{"compound": "chalcopyrite CuAlS2", "system": "Al-site Zr, substituted fraction x = 1/10", "method": "LDA", "net spin moment of the cell [μB]": 1, "largest spin moment on one atom [μB]": 0.676}
{"compound": "tetragonal AuAsO4", "space_group": "I-4, tetragonal", "system": "neutral missing As atom, 48-atom host supercell", "method": "r²SCAN", "net spin moment of the cell [μB]": 5, "largest spin moment on one atom [μB]": 0.956}
{"compound": "hexagonal KSe", "space_group": "P-62m, hexagonal", "system": "neutral K self-interstitial, 36-atom host supercell", "method": "AK13", "remark": "doubtful", "net spin moment of the cell [μB]": 1}
{"compound": "Co2In3", "space_group": "P-3m1", "system": "Ni substituting for Co, 1 in 12", "method": "PBEsol", "remark": "doubtful", "net spin moment of the cell [μB]": 2.66}